DFT results

| Compound | Case | Method | Remark | Result |
|---|---|---|---|---|
| bare Rh(111) | C atom (in C2H6NSi; bonded to 3 H and N; one of 2 alike) of reacted SiH3(NMe2) (split into C2H6NSi (on Rh) and 3 × H (on Rh)), coverage 1.01 per nm² | r2SCAN ΔSCF on r2SCAN+rVV10 geometries | not checked against measurements; other products may be lower | initial-state part of the C 1s shift (relative to C bonded to 3 H and N in gaseous SiH3(NMe2), after adding the adsorbate-free surface's work function) 1.06 eV |
| H interstitial in an amorphous In-Zn mixed oxide (In:Zn = 2:1 by moles of metal) | mean over 11 sites with 2 In around the site, Fermi level at the conduction band minimum, against ½H2 | HSE06 | a learned potential made the glass; not checked against measurements; some of its traps are shallow in r2SCAN, and may ionise in a larger cell | defect formation energy ΔE_f(q = -1) with q = -1 limited to hydride geometries 1.30 eV |
| bare (0001) face of cobalt | reaction Ru(tmm)(CO)3 → C7H5O3Ru* + H* (by C-H scission; Ru(tmm)(CO)3 = tricarbonyl(trimethylenemethane)ruthenium) at a full inhibitor layer of ethanol (bound by EtOH → C2H5O* + ½ H2; 5.4 per nm²), less one molecule per cell,, in-plane cell area 1.47 nm², pressure of the gas 10 Pa | transition-state theory on r2SCAN+rVV10 | not checked against measurements; from a constrained structure, not a true saddle; the inhibitors move aside, over an unknown barrier; the reference layer relaxed to a lower form; the top may be a constrained point on the way into the layer; with estimated vibrations | Arrhenius activation energy of the reaction from the adsorbed state at 250 °C 0.94 eV; log10(ν / s⁻¹) of the reaction out of the adsorbed state at 250 °C 11.7; log k (base 10, k in s⁻¹) for the surface reaction from the adsorbed state at 250 °C 2.7; lg(k_rev/s⁻¹), T = 250 °C 9.0; log10 of the probability of reaction per gas-surface collision at 250 °C -11.0 |
| Sn substitutional at the Bi site of freestanding single-layer BiOCl | - | HSE06 | one charge is never the lowest in HSE06 (negative U); such values missed their lab check | trap level E_t − E_v (+1/0) 2.49 eV; trap depth E_c − E_t (+1/0) 1.28 eV; ε(+1/0) − E_vac -5.69 eV; trap level E_t − E_v (0/-1) 1.87 eV; trap depth E_c − E_t (0/-1) 1.90 eV; ε(0/-1) − E_vac -6.31 eV |